DFT results

[PBEsol] IrLaSi₂ (Cmcm, no. 63): B_0 = 133 GPa
[PBEsol] KTe₂Ti (R3m, no. 160): volume = 28.7 A^3/atom
[PET-MAD-S 1.6 (machine-learned potential)] CPbSi₈ (R3m, no. 160) (remark: without LO-TO splitting): highest phonon wavenumber at q = 0 (without LO–TO splitting) = 754 cm^-1
[vdW-DF3-opt1] CdCoCsH₆ (P312, no. 149), at 3 GPa: volume = 12.3 A^3/atom
[B3LYP] Al4CN2O (I-42m): calculated lowest direct band-gap energy E_dir = 4.233 eV
[WC] cubic Laves phase Cr₂Ti, at 4 GPa: calculated bandgap = 0.00 eV
[HSE06+D3] LaFCl2 (R3m), +1.5% uniaxial strain along [1-100]: volume = 24.7 A^3/atom
[RPA@r2SCAN] CoTaTi₂ (Ama2, no. 40): formation energy from the elements = -0.08 eV per atom